Calculated properties

| crystal | space group | functional | directionally averaged hole effective mass (harmonic mean) [m_e] |
|---|---|---|---|
| carbon diselenide | #62 | LDA | 1.103 |